amorphous ZrO2 film between (111)-oriented platinum electrodes, model's 14 Pt atoms bonded to nine Pt and one Zr in the electrode in a stack
functional: PBEsol on r2SCAN geometries
remark: atoms' shifts narrowly missed their lab check; one small model of the interface
average initial-state Pt 4f core-electron binding energy shift (ΔCEBE) from the mean line in the electrode interior: -0.40 eV
minimum initial-state Pt 4f binding energy minus the mean value inside the electrode: -0.47 eV
highest initial-state Pt 4f chemical shift referenced to the mean peak position inside the electrode: -0.24 eV

monoclinic HfO2(010) between Pt(111) electrodes, model's 16 Pt atoms bonded to nine Pt and one O in the electrode in a stack
functional: PBEsol on r2SCAN geometries
remark: atoms' shifts narrowly missed their lab check; one small model of the interface
average initial-state Pt 4f core-electron binding energy shift (ΔCEBE) from the mean line in the electrode interior: 0.19 eV
minimum initial-state Pt 4f binding energy minus the mean value inside the electrode: 0.03 eV
highest initial-state Pt 4f chemical shift referenced to the mean peak position inside the electrode: 0.29 eV